Computed values

compound, space group, system, functional, remark, result
molybdenum mononitride (MoN), "Pnma, no. 62", "Ga solute, chemical potentials bounded by the elemental phases or spontaneous vacancy formation, competing compounds not considered", RPBE on r2SCAN geometries, "the same calculation in r2SCAN missed its lab check; the perfect host can distort, which makes this less sure; this route is in doubt", "equilibrium E_a for Mo-vacancy-assisted diffusion from the ground-state site, Mo-rich 2.94 eV; N-rich equilibrium activation enthalpy of diffusion via V_Mo, with its most stable site as the zero of energy 2.51 eV"
alpha-quartz silica, "P3221, no. 154", "P–vacancy defect pair (P_Si–V_Si), spin magnetic moments of 1 and 0 μB in charge states -2 and -3, respectively, metastable in charge state -3", DD-r2SCAN, one charge is never the lowest (negative U); an unsure charge correction, "configuration-coordinate difference ΔQ between the q = -2 and q = -3 equilibrium geometries 5.66 amu^½ Å; largest atom displacement on changing charge state, -2/-3 0.68 Å"
beta-silicon nitride, -, "Si–Si defect pair (Si_N–Si_N), charge +1, spin 1/2, on the N site with 3 Si at a mean 1.73 Å and the N site with 3 Si at a mean 1.73 Å, about C3 symmetry, nucleus: N with 3 Si at 1.78 Å, 5.29 Å from the atom with the most spin", DD-PBE0 on HSE06 geometries, this charge is never the stable one, ¹⁴N isotropic hyperfine coupling constant 8.16 MHz; dipolar hyperfine coupling T of ¹⁴N (A∥ = A_iso + 2T) 3.42 MHz; ¹⁴N quadrupole coupling constant e²qQ/h -1.41 MHz; ∫(ρ↑ − ρ↓) dV over the atom's Voronoi cell 0.064 electrons
alpha-alumina, -, "Pt interstitial (Pt_i), charge -1, spin 1/2, about C1 symmetry, nucleus: O with 3 Al at 1.78 to 1.89 Å and 1 Pt at 2.24 Å, 2.24 Å from the atom with the most spin", HSE06, this charge is never the stable one, isotropic hyperfine interaction with the oxygen-17 nucleus -133 MHz; ¹⁷O anisotropic HFCC A_aniso (A∥ = A_iso + 2A_aniso) -17.4 MHz; C_Q(¹⁷O) -1.55 MHz; quadrupole asymmetry parameter 0.46; ∫(ρ↑ − ρ↓) dV over the atom's Voronoi cell 0.108 electrons; atomic s spin population ρ_s (PAW sphere) 0.015 electrons
an O vacancy with added 2 F near the interface of SiO2 on the polar faces of Al0.25Ga0.75N, -, "1.0 Å into the amorphous SiO2 from interface 1, the metal face, (0001), of Al0.25Ga0.75N against SiO2", r2SCAN, one site in one model; not checked against measurements, binding energy (positive if bound) relative to 2 separate atoms of interstitial F 4.1 Å into the amorphous SiO2 (Fermi level at the CBM of Al0.25Ga0.75N) 2.50 eV
"(2×2)-O/Ru(0001) (0.25 ML, hcp hollow)", -, "O atom (bonded to C and Hf, and to Ru of the surface) of intact adsorbed Hf(MeCp)2Me(OMe), θ = 0.57 nm⁻²", RPBE ΔSCF on r2SCAN+rVV10 geometries, "its lab check passed, but had no case like this; at best metastable, as a reacted form is lower", "O 1s binding energy (referenced to the Fermi level, calibrated to one measured line) 530.68 eV"
a-La2Si2O7, -, "reaction La-O + CH3OH → La-OCH3 + H-O of one molecule with one La-O bond, attack at La in 8-fold O coordination, breaking a typical 2.64 Å bond to O, which has 1 Si and 3 La nearest neighbors and bond angles of 94°, 98° and 113° with that bond", PBE0-D3(BJ) on r2SCAN+rVV10 geometries, the same calculation in r2SCAN+rVV10 missed its lab check on reaction energies; a learned potential made the glass; other bonds change too; the search is unsure in glasses with a metal, "energy of reaction from the separated gas molecule and glass, negative when energetically favored 1.35 eV"
amorphous Ga-Zn mixed oxide with a molar Ga-to-Zn ratio of 1:1, -, "Ga atom (bonded to 4 O at 1.80 to 1.88 Å), quenched sample no. 4, free of defects", r2SCAN, "such values missed their lab check; a learned potential made the glass; the sign means little, as η is near 1", ⁷¹Ga quadrupole coupling constant (C_Q) -9.9 MHz; η (EFG) 0.98